Simulation summary

- Ru2Al3 (I4/mmm), vacancy-assisted zirconium migration, from substitutional Zr on the Ru sublattice plus an Ru vacancy, the most stable pair having Zr on an Al site: RPBE on r²SCAN geometries (remark: not checked against measurements; activation energies built on it missed their lab check) Em in the (001) plane 2.75 eV, upper bound on the barrier to 3D long-range migration, Em 6.22 eV, peak energy of the highest impurity–vacancy exchange step, measured from the most strongly bound impurity–vacancy pair 2.75 eV
- diffusion of the pair of substitutional As and a vacancy on Si sites along the Σ3 (112)[1-10] symmetric tilt grain boundary in diamond-cubic Si, with charge 0: DD-PBE0 (remark: not checked against measurements) migration energy barrier in the [1-10] direction 1.90 eV, migration energy barrier in the [11-1] direction 2.13 eV, lowest-direction migration energy relative to bulk 0.79 eV, migration barrier in the easiest direction minus the bulk's, plus the segregation energy 0.04 eV
- vanadium aluminum carbide (P63/mmc), vacancy-assisted nickel migration, replacing aluminum, with an aluminum-site vacancy as its partner: PBEsol on r²SCAN geometries (remark: not checked against measurements; activation energies built on it missed their lab check) Em in the (001) plane 0.87 eV, peak energy of the highest impurity–vacancy exchange step, measured from the most strongly bound impurity–vacancy pair 0.87 eV
- Ni2Al3 (P-3m1), vacancy-assisted zirconium migration, replacing nickel, with a nickel-site vacancy as its partner: RPBE on r²SCAN geometries (remark: not checked against measurements; a lower resting form in this method isn't counted; an upper bound; activation energies built on it missed their lab check) Em in the (001) plane 2.09 eV, upper bound on the barrier to 3D long-range migration, Em 2.24 eV, peak energy of the highest impurity–vacancy exchange step, measured from the most strongly bound impurity–vacancy pair 1.26 eV